DFT results

With DFT (LDA), we obtain for Zn/Sn co-substituted wurtzite AlN with cation-site fractions of 8.33% Zn and 8.33% Sn (unstressed, disorder represented by a single Al40Zn4Sn4N48 quasirandom cell) a c-axis longitudinal acoustic velocity with piezoelectric stiffening of 9.64 km/s.